Calculated properties

When Y3MoN5 (Pbcm) is calculated with r²SCAN, the crystal density is 4.96 g/cc, the decomposition energy (negative if stable) is 123 meV/atom and the cohesion energy is 6.03 eV per atom. We ran r2SCAN+U+rVV10 on Mg2MnSnO6 (R-3, rhombohedral) and found that its crystal density is 5.08 g/cc and its decomposition energy (negative if stable) is 38 meV/atom. When ScPS4 (P-1, triclinic) (no spin) is calculated with r2SCAN+rVV10, the crystal density is 2.45 g/cc and the cohesion energy is 4.42 eV per atom. When MgMn3Ni4 (P4/mmm, tetragonal) is calculated with r²SCAN, the crystal density is 6.94 g/cc, the decomposition energy (negative if stable) is 2 meV/atom, the cohesion energy is 4.01 eV per atom and the electronic density of states at the Fermi level N(EF) is 0.35 per eV per atom. We ran r²SCAN on CaAgO2 (C2/m) and found that its crystal density is 5.45 g/cc, its decomposition energy (negative if stable) is 72 meV/atom and its cohesion energy is 4.32 eV per atom. We ran r2SCAN+U on LaCoO3 (C2/c, monoclinic) and found that its crystal density is 6.88 g/cc. Measurements on LaCoO3 (R-3c) find a density of 7280 kg/m³ (298 K, theoretical density from lattice constants). When CsLiFeCrV2O9 (P2_1/m, monoclinic) is calculated with r²SCAN, the crystal density is 3.71 g/cc, the decomposition energy (negative if stable) is 38 meV/atom and the cohesion energy is 5.38 eV per atom. When Zr3MoN5 (P6_3/mcm, hexagonal) is calculated with r²SCAN, the crystal density is 7.26 g/cc, the decomposition energy (negative if stable) is 240 meV/atom, the cohesion energy is 6.48 eV per atom and the electronic density of states at the Fermi level N(EF) is 0.28 per eV per atom. We ran r²SCAN on InAlO (R-3m, rhombohedral) and found that its crystal density is 5.29 g/cc, its decomposition energy (negative if stable) is 351 meV/atom, its cohesion energy is 4.43 eV per atom and its electronic density of states at the Fermi level N(EF) is 0.29 per eV per atom. We ran r²SCAN on Ba2CuO2(BO3) (C2/m) and found that its crystal density is 4.97 g/cc, its decomposition energy (negative if stable) is 22 meV/atom and its cohesion energy is 5.54 eV per atom. We ran r2SCAN+rVV10 on CsPbBSe3 (P6_3/mmc, hexagonal) and found that its crystal density is 5.23 g/cc, its decomposition energy (negative if stable) is 145 meV/atom and its cohesion energy is 3.65 eV per atom. When SrLa2GeO6 (Pna21) (no spin) is calculated with r2SCAN+U, the crystal density is 5.53 g/cc. When Ni2Pd3 (P4/nmm, tetragonal) is calculated with r²SCAN, the crystal density is 10.95 g/cc, the decomposition energy (negative if stable) is 47 meV/atom, the cohesion energy is 4.29 eV per atom and the electronic density of states at the Fermi level N(EF) is 1.21 per eV per atom. We ran r2SCAN+rVV10 on AgNiPS4 (P2_1/m, monoclinic) and found that its crystal density is 4.07 g/cc and its cohesion energy is 3.67 eV per atom. When CaSc2SiSe6 (P-1, triclinic) is calculated with r2SCAN+rVV10, the crystal density is 4.01 g/cc and the cohesion energy is 4.72 eV per atom. When Mg2Ti3 (C2/m) is calculated with r²SCAN, the crystal density is 3.31 g/cc, the decomposition energy (negative if stable) is 20 meV/atom, the cohesion energy is 3.47 eV per atom and the electronic density of states at the Fermi level N(EF) is 0.58 per eV per atom.